Computed values

Formula, Case, Functional, Remark, "G_rel of the reactant complex (RC) at 25 °C, with the infinitely separated reactants set to zero [kJ/mol]", "Relative Gibbs energy of intermediate 1 (adduct, 25 °C, separated reactants = 0) [kJ/mol]", ΔG‡(TS2) with respect to the separated reactants for Si–O bond formation at 25 °C [kJ/mol], Gibbs free energy of the second intermediate (adduct) relative to the separated reactants at 25 °C [kJ/mol], Free energy of the third transition state (2 hydrogen transfers) relative to the isolated reactants at 25 °C [kJ/mol], Int3 adduct free energy vs. free reactants (25 °C) [kJ/mol]
"reaction SiF3-OSi(CH3)3 + OH⁻ (aqueous Si–O cleavage, cluster model for silylated oxides or low-k films)", "3 further explicit waters, etchant at 1 mol/L, associative path", ωB97M-V/SMD//B3LYP-D4, this method missed its lab check, 34.4, -65.2, -30.4, -31.9, 9.4, -19.0